uncharged 180° domain wall in an SnS-type monolayer of Ge2SSe (Ge and S above, Ge and Se below), started on a row with a lower metal, two walls per 6 cells / DFT (PBEsol) (remark: not checked against measurements; the wall may be at a saddle, and functionals differ widely) / domain wall energy (negative if stripe domains are favored) 43.23 meV/Å / peak polar displacement between the walls normalised to that of the uniformly polarised layer 0.84